| Compound | Symmetry | Case | Method | Remark | Result |
|---|---|---|---|---|---|
| fluorine interstitial (F_i) in a-In-Ga-Zn-O with In:Ga:Zn = 1:1:2 | - | -1 charge state, F as fluoride coordinated to two In atoms at 2.14 and 2.17 Å | r2SCAN meta-GGA | a learned potential made the glass | highest harmonic wavenumber of the defect's atoms, with the host held 380 cm-1; Bader charge of that F -0.79 e |
| initially bare a-Al2O3 with 7.2 HF adsorbed per nm² | - | simulation cell with a 1.11 nm² cross-section parallel to the surface | r2SCAN+rVV10 | a rebuilt layer, which a real surface needn't reach; one patch of a glass that a learned potential made | mean Bader charge (added F bonded to 1 Al) -0.88 e; mean F-Al bond length (added F bonded to 1 Al) 1.666 Å |
| TiO2 (anatase, 8 f.u.) with Ti partially replaced by 1 Sc and 1 P | - | T = 0 K, single domain, strain fixed at the zero-stress geometry, most favorable configuration found, SG Cm, ideal anatase cell axes, a ≤ b | DFT-LDA | the same calculation in r2SCAN+rVV10 missed its lab check | permittivity between fields of ±1 MV/cm (along a) 31.2; polarization induced by 1 MV/cm (along a) 2.68 μC/cm²; energy density stored at 1 MV/cm (along a) 1.33 J/cm³ |
| polar o-phase (Pca21) Hf0.5Zr0.5O2(001) with RuAl(110) top and bottom contacts shorted together | - | 8 cation planes thick, ordered alloy, CsCl-type RuAl strained to fit the film, abrupt single-domain model, polarization counted from cubic fluorite, polarized from bottom to top, with one O vacancy in the outermost layer at the bottom interface, one per 79 Å², neutral cell | r2SCAN+rVV10 | not checked against measurements | vacancy formation energy (relative to O2 at 0 K, uncorrected) 3.94 eV; number of electrons that the defect gives the bottom electrode's own atoms (Bader) 1.1; number of electrons that the defect gives the top electrode's own atoms (Bader) 0.00 |
| WOCl2* on W(110) | - | - | rev-vdW-DF2 | some starts fell apart, so it may be short-lived | shortest bond from adsorbate W to surface W 2.49 Å; shortest bond from adsorbate Cl to surface W 2.52 Å; shortest bond from adsorbate O to surface W 2.10 Å; longest W-Cl bond length within the adsorbate 2.40 Å; W-O bond length within the adsorbate 1.90 Å |
| InGaZnO4 with an amorphous structure | - | O atom (bonded to 1 In, 1 Ga and 1 Zn; to 1 In, 1 Ga and 2 Zn without the defect; 3.12 Å from the defect) at an O vacancy holding one H (charge +1; as H on metal; the missing O was bonded to 2 In and 1 Zn; nearest metals In at 2.1 Å, In at 2.1 Å, Zn at 2.3 Å, Ga at 2.9 Å and Zn at 3.1 Å) | r2SCAN meta-GGA | such values missed their lab check; a learned potential made the glass; the structure isn't a minimum in HSE06 | quadrupole coupling C_Q of ¹⁷O -3.10 MHz; field-gradient asymmetry η 0.73 |
| c-Si | - | aluminum on a lattice site (Al_{Si}), charge -1, atom: Si with 3 Si at 2.34 Å and 1 Al at 2.41 Å, 2.4 Å from the defect | HSE06 ΔSCF on r2SCAN geometries | such values missed their lab check; one k-point can split like atoms by about 0.3 eV; the frozen core may make Si's shifts 10 to 20% too large | core-level Si 2p binding-energy shift (relative to the perfect crystal) -0.86 eV |
| zinc-blende InP | - | hydrogen-on-phosphorus substitution (H_{P}), q = +2, H displaced from the lattice site after relaxation | HSE06 hybrid DFT | - | distance from H to In (the 2 nearest In among the neighbors of H and of its starting site) 2.09 Å; stretching force constant between H and In (the 2 nearest In among the neighbors of H and of its starting site) 0.0 eV/Å²; distance from H to In (the 3rd to 4th nearest In among the neighbors of H and of its starting site) 3.72 Å; stretching force constant between H and In (the 3rd to 4th nearest In among the neighbors of H and of its starting site) -0.2 eV/Å² |
| RuAl | Pm-3m | step along [001] on the (110) surface, unreconstructed, one layer high, from the vicinal (320) surface with terraces 10.5 Å wide, lowest-energy edge termination in PBEsol at midway chemical potentials, whose least coordinated atom is Al with 8 neighbours, with 0.5 more Al atoms per period than the crystal and its terraces would have, for the Al atom with 10 neighbours within 3.09 Å | GGA-PBEsol | - | outward displacement from the bulk site (normal to the vicinal surface) -0.04 Å; mean change in its bond lengths from the bulk -0.6 % |
| β-Ga2O3 | C2/m | gallium-site vacancy (V_{Ga}), charge -1, spin 1, on the Ga site with 4 O at a mean 1.84 Å, about C2h symmetry, nucleus: Ga with 4 O at 1.82 to 1.88 Å, 3.24 Å from the atom with the most spin, mean of 4 alike | r2SCAN on HSE06 geometries | the isotropic part lacks core polarization; in a test radical the isotropic part was over 25% off the all-electron value | isotropic ⁶⁹Ga hyperfine coupling a -1.80 MHz; axial ⁶⁹Ga hyperfine coupling b (A∥ = a + 2b) 0.20 MHz |
| atomic C adsorbed on Ru(0001) precovered with 9.8 O per nm² | - | 1.02 nm² cell | rev-vdW-DF2 | - | shortest bond from adsorbate C to surface Ru 1.85 Å |
| aqueous conversion of [Cu(CH2N5)2(H2O)3] (square pyramidal, doublet, ligand bound by 2 ring N) to [Cu(CH2N5)2(H2O)4] (octahedral, doublet, ligand bound by 2 ring N) | - | balanced by liquid water; ligand, in any protonation state: 5-aminotetrazolate | LC-ωPBE-D3(BJ)/SMD//B3LYP-D4 with no outer waters | not checked against measurements | standard Gibbs energy change at 25 °C 13.7 kJ/mol |
| disordered RuO2 layer on Ru(0001), with 3.8 OH per nm² (a model of ruthenium's native oxide) | - | reaction [C6H5N]H* + Hf(NMe2)4 → [C6H5N]Hf(NMe2)3* + HNMe2 (Hf(NMe2)4 = tetrakis(dimethylamido)hafnium) at a full inhibitor layer of aniline (bound by aniline + OH* → C6H6N* + H2O; 3.8 per nm²), less one molecule per cell,, 1.57 nm² cell | r2SCAN+rVV10 | not checked against measurements; its electronic state is in doubt; one patch of a glass that a learned potential made | transition-state energy (relative to the separated reactants) -0.36 eV; activation barrier (from the adsorbed state) 0.66 eV; reaction energy (from the separated reactants to the adsorbed products) -1.56 eV; reaction energy (from the separated reactants to the separated products) -1.35 eV |
| wurtzite GaN doped with 16.7% La on the cation sites | - | (0001) film, in-plane biaxial strain +1%, a single quasi-random Ga40La8N48 configuration | DFT-LDA | not checked against measurements | longitudinal sound speed along c at open circuit 6.74 km/s |
| second transition state in the aqueous cleavage of the Si-F bond of Si(OH)3-F by water (helped by NH3) | - | 3 further explicit waters, etchant at 1 mol/L, associative path; at this point: H transfer | B3LYP-D4/C-PCM | - | Si-F distance (bond to the leaving group) 1.702 Å; magnitude of the imaginary frequency 164 cm-1 |
| AlBr2Cl adsorbed on Al-terminated γ-TiAl(110) | - | - | detailed balance with unit sticking on optB88-vdW//rev-vdW-DF2 | the same calculation in rev-vdW-DF2 missed its lab check on binding energies | log10 of the desorption rate constant in s⁻¹ (200 °C) -4.2; log10 of the desorption rate constant in s⁻¹ (300 °C) -0.5; log10 of the desorption rate constant in s⁻¹ (400 °C) 2.0 |
| gas-phase reaction MoH2Cp2 + cyclo[OSiH2OSiH2OSiH2OSiH2] → MoH(OSiH2OSiH2OSiH2OSiH3)Cp2 | - | second reactant: a molecular model of a siloxane ring of four Si; surface modeled: silica | ωB97X-D3(BJ) | - | Mo-H distance (reacting bond in the first reactant) 1.67 Å; Mo-H Mayer bond order (reacting bond in the first reactant) 0.84; Hirshfeld charge on the Mo in the first reactant 0.35 e; Si-O distance (reacting bond in the second reactant) 1.63 Å; Si-O Mayer bond order (reacting bond in the second reactant) 1.12; Hirshfeld charge on the Si at the reaction site in the second reactant 0.5 e |
| F_O in amorphous In-Zn oxide (In:Zn = 2:1) | - | O site, original bond lengths 1.98 Å (Zn) and 2.12, 2.12, 2.59 Å (In) | HSE06 hybrid DFT | a learned potential made the glass; not checked against measurements; one site in one model | reaction energy of filling the O vacancy (negative if favourable) (from ½F2, charge 0 when empty and +1 when filled, Fermi level at the conduction band minimum) -5.88 eV; reaction energy of filling the O vacancy (negative if favourable) (from ½F2, charge +2 when empty and +1 when filled, Fermi level at the conduction band minimum) -4.29 eV |
| substrate-free 1L black phosphorus (phosphorene) with one adsorbed In atom | - | - | rev-vdW-DF2 | - | most stable charge with Fermi level in mid gap 1 e |
| wurtzite-type GaN(0001) capacitor with N-terminated TiN(111) electrodes at zero bias | - | 8 cation layers thick, rock-salt TiN strained to match the film, abrupt interfaces, single domain | LDA on r2SCAN+rVV10 geometries | not checked against measurements; the electrode is strained by up to 6.6%; an electrode reconstructed; sensitive to the k-mesh | out-of-plane electric field in the film (negative if it opposes the polarization) -0.6 MV/cm |
| a-SiO2 surface, OH coverage 4.1 nm⁻² | - | etch step (*O)SiF3 + HF(g) → *OH + SiF4(g) (HF breaking the last Si-O back bond, with a neighbouring group of the surface as the proton's relay; once the site has reacted with 2 HF), initial bond lengths at one Si site: Si–F 1.56, 1.57, 1.57 Å, Si–O 1.60 Å, cell area 1.45 nm² | transition-state theory on ωB97M-V//r2SCAN+rVV10 | r2SCAN+rVV10 missed its lab check on barriers; a lower path may exist; one patch of a glass that a learned potential made; one site of one small amorphous model; the surface is metastable, as it has a lower form | log10 of the rate of crossing the barrier in s⁻¹ (from the gas at 1 Torr, per free site, 25 °C) -3.7; log10 of the rate of crossing the barrier in s⁻¹ (from the gas at 1 Torr, per free site, 250 °C) -1.6; log10 of the rate of crossing the barrier in s⁻¹ (from the gas at 1 Torr, per free site, 600 °C) -0.4; log10 of the rate constant of crossing the barrier in s⁻¹ (from the adsorbed state, 25 °C) -2.8; log10 of the rate constant of crossing the barrier in s⁻¹ (from the adsorbed state, 250 °C) 3.3; log10 of the rate constant of crossing the barrier in s⁻¹ (from the adsorbed state, 600 °C) 6.4 |
| Pca2_1 Hf0.5Zr0.5O2 (011) slab in vacuum (8 cation layers) | - | polar along c, alternating Hf/Zr cation planes, lateral lattice relaxed (areas as cut), bare surfaces named after the polarization direction as cut | HSE06 on r2SCAN+rVV10 geometries | not checked against measurements; the film left that phase as it relaxed, and what it became depends on the search; the k-mesh can miss a band edge | ionisation energy (polarization's positive face) 7.57 eV; ionisation energy (polarization's negative face) 7.57 eV; electron affinity (polarization's positive face) 2.02 eV; electron affinity (polarization's negative face) 2.02 eV; theoretical band gap (counting any surface states) 5.55 eV |
| F on O's site in a stack of amorphous Al2O3 between Pt(111) electrodes | - | 2.5 Å from the terminating plane of the electrode at interface 1, local bonding 2 Al + 1 Pt, density per area 9.9×10¹³ cm⁻² | LAK | one site in one model; run without spin; not checked against measurements | formation energy at the electrode's Fermi level (against F2 molecules and O2 molecules) -1.01 eV |
| gaseous AlMe2Cl | - | name: chlorodimethylaluminium (DMAC) | CCSD(T)//ωB97X-D3(BJ) | - | vertical ionization energy 10.30 eV; adiabatic ionization energy 9.57 eV |
| surface reaction CHCHCHCC_ads → CHCHCC_ads + CH_ads on Al3Ta(110), Al termination | - | - | harmonic transition-state theory on RPBE//rev-vdW-DF2 | - | log10 of the forward rate constant in s⁻¹ (200 °C) -5.5; log10 of the forward rate constant in s⁻¹ (300 °C) -2.3; log10 of the forward rate constant in s⁻¹ (400 °C) 0.0; log10 of the backward rate constant in s⁻¹ (300 °C, per site at unit coverages) 1.7 |
| Si-N bond-breaking reaction in wet etching of silicon nitride by aqueous HF plus H3O⁺ (cluster model Si(NHSiH3)(NH2)2-NHSiH3) | - | 3 extra explicit H2O, [preassociated etchant] = 1 M, associative mechanism | ωB97M-V/C-PCM//B3LYP-D4 | this method missed its lab check; the change with temperature is unreliable; probably overstates the barrier, as another protonated group would leave first; ωB97M-V's Si-N barriers are far below those from measured etch rates | log10 of the Eyring rate per bond in s⁻¹ (80 °C, 1 mol/L of preassociated etchant) 3.5 |
| C monomer on Co(0001) | - | - | RPBE | - | distance to the nearest Co atom (at its lowest site) 1.79 Å; height above the clean surface's outermost atom (at its lowest site) 0.99 Å; Bader charge (at its lowest site) -0.69 e; magnitude of its Hirshfeld spin moment (at its lowest site) 0.14 μB; energy in the hcp hollow less that in the fcc hollow -0.235 eV |
| amorphous Ta2O5 surface bearing 4.7 OH groups per nm² | - | bis(ethylbenzene)molybdenum adsorbed, cell footprint 1.27 nm² | rev-vdW-DF2//r2SCAN+rVV10 | not checked against measurements; crowded by its periodic images; one patch of a glass that a learned potential made; the slab has a lower form | molecular adsorption energy (negative if bound) -1.18 eV |
| amorphous phase of In-Ga-Zn-O with 1:3:2 cation stoichiometry | - | O atom (bonded to 2 In and 1 Zn at 1.89 to 2.18 Å), quenched structure 1, no defects | LAK on r2SCAN geometries | such values missed their lab check; a learned potential made the glass | quadrupole coupling C_Q of ¹⁷O -1.93 MHz |
| Pt2Si | I4/mmm | (110) top surface, current in that plane and perpendicular to [1-11], single crystal with fully diffuse surfaces | r2SCAN + a Boltzmann size-effect model | not checked against measurements; its bulk resistivity comes from a calculation that missed its lab check | thin-film resistivity at 295 K (5 nm thick) 19.7 μΩ cm; thin-film resistivity at 295 K (10 nm thick) 12.3 μΩ cm; thin-film resistivity at 295 K (20 nm thick) 8.21 μΩ cm |
| reaction C4H8NO4⁺(aq) ⇌ C4H7NO4(aq) + H⁺(aq) | - | ligand, in any protonation state: L-aspartate | ωB97M-V/SMD//B3LYP-D4 with 12 explicit outer waters plus a DLPNO-CCSD(T) correction found without them | the method's mean absolute error on like measurements is 1.0 log units | pKa at 25 °C 3.4 |
| clean (110) surface of GaP | - | reaction Ga(CH3)3(g) → Ga(CH3)2* + CH3* (dissociative adsorption; Ga(CH3)2 goes to the P atom and CH3 to the Ga atom) at two bonded surface atoms (bare Ga and bare P), calculated in a cell of 1.25 square nanometers | r2SCAN+rVV10 | - | zero-point correction to the adsorption energy before reaction 0.04 eV; zero-point correction to the reaction energy (from the separated reactants to the product) 0.05 eV |